With r²SCAN, we obtain for Nb3C2 (space group P4/mbm) a ΔHf of -0.29 eV per atom.